Computed values

Bi on the Ge site (Bi_{Ge}) in rutile GeO2 (P4_2/mnm) was studied in HSE (remark: a charge may not be stable; this method missed its lab check on levels), where its emission bandwidth at 300 K for hole capture by a center of charge 0 equals 0.74 eV. As on the Te site (As_{Te}) in CdTe was studied in DD-RSH-CAM (remark: not converged with the cell's size; a lower state may be missing; this method missed its lab check on levels), where its photoluminescence linewidth at 300 K for recombination of a conduction-band electron with the defect in charge state 0 equals 0.25 eV. Within DD-RSH-CAM, a B interstitial (B_{i}) in monoclinic YAl3N4 (Cm) (alloy with an ordered atomic arrangement) (remark: a lower state may be missing; the guest may have taken a host atom's site; a charge may not be stable; this method missed its lab check on levels) is found to have an emission bandwidth at 300 K for hole capture by a center of charge +2 of 0.59 eV. Within HSE, Ba on the Zn site (Ba_{Zn}) in rhombohedral ZnInGaO4 (R3m) is found to have a photoluminescence linewidth at 300 K for recombination of a conduction-band electron with the defect in charge state +1 of 0.60 eV. Nb on the Al site (Nb_{Al}) in CuAu-ordered Ga0.5Al0.5As (P-4m2) (alloy with an ordered atomic arrangement) was studied in HSE, where its photoluminescence linewidth at 300 K for recombination of a conduction-band electron with the defect in charge state +1 equals 0.20 eV. Within HSE, a Mn interstitial (Mn_{i}) in monoclinic B4C (Cm) (remark: a lower state may be missing; this method missed its lab check on levels) is found to have an emission bandwidth at 300 K for hole capture by a center of charge 0 of 0.35 eV. Mn on Hf's site in HfZrO4 (P-1) (an ordered alloy) was studied in HSE (remark: this method missed its lab check on levels), where its emission bandwidth at 300 K for hole capture by a center of charge -2 equals 0.74 eV. In on the Zn site (In_{Zn}) in cubic ZnS was studied in HSE (remark: a lower state may be missing; a charge may not be stable; this method missed its lab check on levels), where its emission bandwidth at 300 K for hole capture by a center of charge 0 equals 0.47 eV. Within DD-RSH-CAM, Ta on Zn's site in MgZnSe2 (P-4m2) (an ordered alloy) is found to have a photoluminescence linewidth at 300 K for recombination of a conduction-band electron with the defect in charge state +2 of 0.37 eV. Within HSE, Ge on the In site (Ge_{In}) in cubic ordered In0.25Al0.75As (P-43m) (alloy with an ordered atomic arrangement) (remark: not converged with the cell's size; a lower state may be missing; a charge may not be stable; this method missed its lab check on levels) is found to have an emission bandwidth at 300 K for hole capture by a center of charge 0 of 0.24 eV. W on the Si site (W_{Si}) in hafnon (HfSiO4) was studied in HSE, where its photoluminescence linewidth at 300 K for recombination of a conduction-band electron with the defect in charge state +2 equals 0.85 eV. Within HSE, Pt on Zn's site in ZnTe (F-43m) is found to have a photoluminescence linewidth at 300 K for recombination of a conduction-band electron with the defect in charge state 0 of 0.24 eV. Ga on Cd's site in Mg3CdTe4 (P-43m) (an ordered alloy) was studied in HSE (remark: a charge may not be stable; this method missed its lab check on levels), where its emission bandwidth at 300 K for hole capture by a center of charge 0 equals 0.38 eV. Within HSE, Ti on the Al site (Ti_{Al}) in MgAl2O4 spinel (remark: this method missed its lab check on levels) is found to have an emission bandwidth at 300 K for hole capture by a center of charge 0 of 0.77 eV. Within HSE, Ir on the Sr site (Ir_{Sr}) in tausonite (SrTiO3) is found to have a photoluminescence linewidth at 300 K for recombination of a conduction-band electron with the defect in charge state +2 of 0.64 eV. Within DD-RSH-CAM, Mn on the Mg site (Mn_{Mg}) in orthorhombic ordered Mg0.5Zn0.5O (Pmc2_1) (alloy with an ordered atomic arrangement) (remark: this method missed its lab check on levels) is found to have a photoluminescence linewidth at 300 K for recombination of a conduction-band electron with the defect in charge state +1 of 0.87 eV.